{"compound": "single-layer MoS2 covered by Al0.6Ta0.4O1.9", "method": "dielectric-dependent PBE0", "remark": "a learned potential made the glass; this method failed its lab check", "computed insulator gap [eV]": 6.488}
{"compound": "amorphous Mg0.7Lu0.3O0.7N0.3 on GaN", "method": "dielectric-dependent PBE0", "remark": "a learned potential made the glass", "computed insulator gap [eV]": 3.474}
{"compound": "amorphous Hf0.7Tb0.3O1.85 on GaN", "method": "dielectric-dependent PBE0", "remark": "a learned potential made the glass; 4f levels left out", "computed insulator gap [eV]": 6.053}
{"compound": "GaN covered by Lu0.6Y0.4O1.5", "method": "dielectric-dependent PBE0", "remark": "a learned potential made the glass", "computed insulator gap [eV]": 5.684}
{"compound": "amorphous Ga0.7Y0.3O1.5 on GaN", "method": "dielectric-dependent PBE0", "remark": "a learned potential made the glass", "computed insulator gap [eV]": 5.210}
{"compound": "single-layer MoSe2 covered by HfO1.71N0.19", "method": "dielectric-dependent PBE0", "remark": "a learned potential made the glass; this method failed its lab check", "computed insulator gap [eV]": 5.295}
{"compound": "Ge covered by Ti0.7Hf0.3O2", "method": "dielectric-dependent PBE0", "remark": "a learned potential made the glass; this method failed its lab check", "computed insulator gap [eV]": 4.917}
{"compound": "SiGe3 covered by La0.7Al0.3O1.5", "method": "dielectric-dependent PBE0", "remark": "a learned potential made the glass; this method failed its lab check", "computed insulator gap [eV]": 5.506}
{"compound": "4H-SiC covered by Si0.9B0.1O0.43N1.01", "method": "dielectric-dependent PBE0", "remark": "a learned potential made the glass", "computed insulator gap [eV]": 5.834}
{"compound": "4H-SiC covered by Al0.7Ta0.3O1.8", "method": "dielectric-dependent PBE0", "remark": "a learned potential made the glass", "computed insulator gap [eV]": 6.644}
{"compound": "GaN covered by Lu0.8Si0.2O0.97N0.42", "method": "dielectric-dependent PBE0", "remark": "a learned potential made the glass", "computed insulator gap [eV]": 4.193}
{"compound": "Ga2AsSb covered by B0.9Ba0.1O1.24N0.14", "method": "dielectric-dependent PBE0", "remark": "a learned potential made the glass; this method failed its lab check", "computed insulator gap [eV]": 8.120}
{"compound": "amorphous Si0.9Nb0.1O2.05 on 4H-SiC", "method": "dielectric-dependent PBE0", "remark": "a learned potential made the glass", "computed insulator gap [eV]": 8.611}
{"compound": "single-layer WSe2 covered by Ca0.6Si0.4O1.4", "method": "dielectric-dependent PBE0", "remark": "a learned potential made the glass; this method failed its lab check", "computed insulator gap [eV]": 6.775}
{"compound": "4H-SiC covered by Ti0.7Ta0.3O1.56N0.39", "method": "dielectric-dependent PBE0", "remark": "a learned potential made the glass", "computed insulator gap [eV]": 3.760}
{"compound": "amorphous La2Si2O7 on monolayer WSe2", "method": "dielectric-dependent PBE0", "remark": "a learned potential made the glass; this method failed its lab check", "computed insulator gap [eV]": 6.751}